Computed values

Ag2FeBr4 [Cmmm, no. 65] | DFT (PBEsol) | E_f -0.42 eV per atom
BaMg2P2 [P-3m1, no. 164] | DFT-LDA | E_f -0.98 eV per atom
Sc2IrZn [Fm-3m, no. 225] | r2SCAN meta-GGA | E_f -0.80 eV per atom
LaLuS2F2 [C2/m] | r2SCAN meta-GGA | E_f -3.28 eV per atom